Simulation summary

We ran mBJ on tetragonal LiPZr₂O₆ [P4/mmm] and found that its electron effective mass m* is 0.64 m_0.

When lanarkite (Pb₂SO₅) is calculated with GGA-PBE, the electron effective mass m* is 0.59 m_0.

When HfSi4C5 [P3m1] is calculated with GFN1-xTB (tight binding) (remark: doubtful), the electron effective mass m* is 3.22 m_0.

When 4H-GeC (-1% biaxial strain in the (0001) plane) is calculated with SCAN, the electron effective mass m* is 0.36 m_0.

We ran GGA-PBEsol on rhombohedral PbZnCdGeO₆ [R3] (on the lattice of CdZnSnGeO6) and found that its electron effective mass m* is 0.16 m_0.

When Mg3ZnO4 [Cmmm] (-2.4% uniaxial strain along [010], other dimensions held) is calculated with GGA-PBE, the electron effective mass m* is 0.31 m_0.

When trigonal ordered Sc₀.₅Al₀.₂₅Ga₀.₂₅N [P3m1] (-3.6% uniaxial strain along [1-100], other dimensions held) is calculated with GGA-PBEsol, the electron effective mass m* is 0.31 m_0.

We ran mBJ on monoclinic ordered Ge₁.₅Si₁.₅N₄ [Pm] (-3% biaxial strain in the (001) plane) and found that its electron effective mass m* is 0.41 m_0.